Computed values

r2SCAN predicts that a (11-1) slab of CuAlTeS [Cc, monoclinic] (Te-terminated, with Al, Te and Al beneath, from the bulk band edges) has a CBM depth below vacuum of 3.5 eV.
r2SCAN gives a (102) slab of BaMg2OsH8 [P4_2/mmc, tetragonal] (terminated by a half-occupied layer of H, with Ba beneath, from the bulk band edges) a CBM depth below vacuum of 2.0 eV.
HSE06 predicts that the (110) surface of Al2TeSe2 [I41md] (ending in half a plane of Se over Al, from the bulk band edges) has a CBM depth below vacuum of 2.7 eV.
r2SCAN+rVV10 predicts that a (10-1) slab of ordered SnSe0.75S0.25 [Pm, monoclinic] (Sn-terminated, with Sn and Se beneath, from the bulk band edges) has a CBM depth below vacuum of 3.8 eV.
HSE06 gives the (011) surface of Ag3Cu3P2S8 [P1] (ending in Ag over S and CuS, from the bulk band edges) a CBM depth below vacuum of 3.5 eV.
r2SCAN gives a (010) slab of La(SO4)Cl [P2_1/c, monoclinic] (terminated by O (out of SO2), with Cl, SO (out of SO2), O, O, La, La, O, O and SO2 beneath, from the bulk band edges) a CBM depth below vacuum of 4.0 eV.
HSE06 gives a (010) slab of fergusonite HoNbO4 (terminated by 2 O, with Ho beneath, from the bulk band edges) (remark: 4f levels left out) a CBM depth below vacuum of 3.3 eV.
r2SCAN+rVV10 gives a (10-10) slab of ordered CdTe0.5Se0.5 [P3m1, trigonal] (CdTe-terminated, with CdSe beneath, from the bulk band edges) a CBM depth below vacuum of 4.9 eV.
r2SCAN gives a (100) slab of La2Fe2S5 [Cmc2_1, orthorhombic] (La2Fe2S5-terminated, with La2Fe2S5 beneath, from the bulk band edges) a CBM depth below vacuum of 3.6 eV.
HSE06 gives a (11-20) slab of In3CrF6 [R-3, rhombohedral] (In-terminated, with In, 4 F, In and F beneath, from the bulk band edges) a CBM depth below vacuum of 2.4 eV.
r2SCAN gives a (001) slab of beta-FeSi2 (Fe-terminated, with 2 Si beneath, from the bulk band edges) a CBM depth below vacuum of 4.1 eV.
HSE06 gives a (100) slab of Ba4HfTi3O12 [I4mm, tetragonal] (HfTi3O8-terminated, with Ba4O4 beneath, from the bulk band edges) a CBM depth below vacuum of 3.6 eV.